Calculations on RuCuZn2 (space group P4/mmm) with vdW-DF3-opt1 (remark: without LO-TO splitting) yield a highest-frequency Γ mode without LO–TO splitting of 266 cm⁻¹. With DFT-r2SCAN, we obtain for V4GaSnC2 (space group P-6m2) (remark: without LO-TO splitting) a highest-frequency Γ mode without LO–TO splitting of 670 cm⁻¹. Calculations on MgPb3S2Se2 (space group R-3m) with PET-OMAD-S (machine-learned potential) (remark: without LO-TO splitting) yield a highest-frequency Γ mode without LO–TO splitting of 254 cm⁻¹. Calculations on Tl2MgSiS4 (space group I-42m) with DFT-PBEsol (remark: without LO-TO splitting) yield a highest-frequency Γ mode without LO–TO splitting of 499 cm⁻¹. With MACE-MPA-0 (machine-learned potential), we obtain for MoZn4 (space group Im-3m) (remark: without LO-TO splitting) a highest-frequency Γ mode without LO–TO splitting of 255 cm⁻¹. Calculations on Ta2TiCo9 (space group P-3m1) ((0001) in-plane biaxial strain of +3%, no out-of-plane cell relaxation) with DFT-r2SCAN (remark: without LO-TO splitting) yield a highest-frequency Γ mode without LO–TO splitting of 270 cm⁻¹. With HSE06+D3, we obtain for PdSe2Br2Cl4 (space group P-1) (under 2 GPa) (remark: doubtful: it relaxed to a cell whose proportions differ from the given one's by over 8%; without LO-TO splitting) a highest-frequency Γ mode without LO–TO splitting of 419 cm⁻¹. Calculations on Cu2Sn (space group Fm-3m) with DFT-HSE06 (remark: without LO-TO splitting) yield a highest-frequency Γ mode without LO–TO splitting of 184 cm⁻¹. Calculations on V7Ru (space group Im-3m) with DFT-PBEsol (remark: without LO-TO splitting) yield a highest-frequency Γ mode without LO–TO splitting of 300 cm⁻¹. With DFT-PBEsol, we obtain for Ba4PbTeSe4 (space group I4/m) (remark: without LO-TO splitting) a highest-frequency Γ mode without LO–TO splitting of 133 cm⁻¹. With rVV10, we obtain for AsSeBr (space group P21/m) (same cell size and shape as AsSeCl) (remark: without LO-TO splitting) a highest-frequency Γ mode without LO–TO splitting of 247 cm⁻¹. Calculations on HfThCl8 (space group I-4m2) ((110) plane strained biaxially by +1%) with DFT-PBEsol (remark: without LO-TO splitting) yield a highest-frequency Γ mode without LO–TO splitting of 343 cm⁻¹. Calculations on Si7C (space group Amm2) with GFN1-xTB (tight binding) (remark: without LO-TO splitting) yield a highest-frequency Γ mode without LO–TO splitting of 509 cm⁻¹. With PET-OMat-S+D3(BJ) (machine-learned potential), we obtain for CaLu2O4 (space group Fd-3m) (remark: without LO-TO splitting) a highest-frequency Γ mode without LO–TO splitting of 586 cm⁻¹. Calculations on WMo3S6Te2 (space group P3m1) ((0001) plane strained biaxially by -1.2%) with r2SCAN+rVV10 (remark: without LO-TO splitting) yield a highest-frequency Γ mode without LO–TO splitting of 465 cm⁻¹. Calculations on TaSi2 (space group Cmcm) with CHGNet 0.3.0 (machine-learned potential) (remark: without LO-TO splitting) yield a highest-frequency Γ mode without LO–TO splitting of 394 cm⁻¹.